First-principles data

Calculations on Pt$_{2}$TeS$_{6}$ (space group P$\bar{3}$1m, trigonal) with r2SCAN+rVV10 yield an absorption cross section per unit volume of a small sphere in water from 400 to 700 nm of 6.5 μm²/μm³ and an absorption cross section per unit volume of a small sphere in water from 700 to 1350 nm of 2.5 μm²/μm³.